First-principles data

## InSe3 (P1)
r²SCAN+rVV10 results
energy of formation: -0.36 eV per atom

## Al$_{2}$Pd$_{3}$Hf$_{3}$ (Cmcm)
r²SCAN results
energy of formation: -0.64 eV per atom

## La$_{2}$SbH$_{3}$ (P$\bar{3}$m1)
HSEsol results
energy of formation: -0.97 eV per atom

## CoTiGe (P$\bar{6}$2m)
r²SCAN results
energy of formation: -0.57 eV per atom

## 1T-niobium ditelluride (P$\bar{3}$m1)
r²SCAN+rVV10 results
energy of formation: -0.51 eV per atom

## BaBePO$_{4}$F (Cc)
r²SCAN results
energy of formation: -3.18 eV per atom

## In2WO6 (P321)
r²SCAN results
energy of formation: -2.05 eV per atom

## barium fluorosilicate (R$\bar{3}$m)
HSE06 results
energy of formation: -3.71 eV per atom
observed: formation enthalpy = -2894 kJ/mol (298 K)

## HfBi (Cmcm)
r²SCAN results
energy of formation: -0.25 eV per atom

## PdScSi (Pnma)
r²SCAN+rVV10 results
energy of formation: -1.01 eV per atom

## Mg7ZnNi16O32 (I-42m)
r²SCAN+U results
energy of formation: -1.52 eV per atom

## TlSe-type thallium indium disulfide
r²SCAN results
energy of formation: -0.68 eV per atom

## chromium monogermanide (P2$_{1}$3)
r²SCAN results
energy of formation: 0.06 eV per atom

## In$_{4}$Zr$_{8}$N$_{5}$ (P3m1), without spin polarization
r²SCAN results
energy of formation: -1.17 eV per atom

## LiMgPd2Al2 (P-3m1)
r²SCAN results
energy of formation: -0.70 eV per atom

## GaPt$_{5}$Mn$_{2}$ (Cmmm)
r²SCAN results
energy of formation: -0.66 eV per atom